{"formula": "Au3Ag4Sn2", "sg": "C2/m, monoclinic", "xc": "HSE06", "remark": "doubtful: it includes the strain energy of another functional's geometry", "formation energy [eV per atom]": -0.05}
{"formula": "LaH2I", "sg": "R-3m, rhombohedral", "xc": "r2SCAN+D3(BJ)", "hole mass (harmonic mean over directions) [m_e]": 1.483}
{"formula": "Ir3Zn", "sg": "Imm2", "case": "(100) surface, 5.4 Å film", "xc": "LDA", "remark": "doubtful: it includes the strain energy of another functional's geometry", "surface energy [J/m²]": 3.54}
{"formula": "MoPt2-type WPt2", "case": "Cd_W defect, 1-in-9 replacement", "xc": "mBEEF", "density of states within about 0.4 eV of the Fermi level [states/eV per atom]": 0.533}